Computed values

Formula & Space group & System & Functional & Remark & Result \\
\hline
IrC & P63/mmc & on the lattice of IrB & HSE & - & lowest ω$_{opt}$(Γ) (< 0 if imaginary) -1028 cm^-1 \\
Mg2CdHgS3Se & Pm & - & HSE & - & calculated lowest direct bandgap 2.091 eV \\
La3Sb2Te & P-3m1 & - & PET-OMat-S (machine-learned potential) & - & ΔE$_{f}$ -1.42 eV/atom \\
CuRuMo$_{2}$ & Fm$\bar{3}$m, cubic & - & r²SCAN & without LO-TO splitting & highest-frequency Γ mode without LO–TO splitting 183 cm^-1 \\
Hf2CuPdAl2 & C2/m & - & GGA-PBEsol & - & average DOS within approximately ±0.2 eV of the Fermi level 1.006 states/eV per atom; G$_{VRH}$ 80.34 GPa; modulus of elasticity (Hill average) 204.0 GPa; ν$_{H}$ 0.270; polycrystalline longitudinal sound velocity 5.032 km s⁻¹; polycrystalline transverse sound velocity 2.827 km s⁻¹ \\
Hf$_{3}$SrBaS$_{8}$ & Cm, monoclinic & - & GLLB-SC & doubtful & electron effective mass m* 0.76 m_e \\
Cd₄SSeTe₂ & R3m & - & PET-OMat-S (machine-learned potential) & - & G$_{VRH}$ 14.68 GPa; modulus of elasticity (Hill average) 39.26 GPa; elastic modulus C$_{11}$ 63.48 GPa; elastic modulus C$_{12}$ 29.57 GPa; elastic modulus C$_{13}$ 26.61 GPa; elastic modulus C$_{33}$ 69.70 GPa \\
MnNb$_{2}$Zr & Immm, orthorhombic & - & GGA-PBEsol & - & bulk modulus B$_{0}$ 173 GPa \\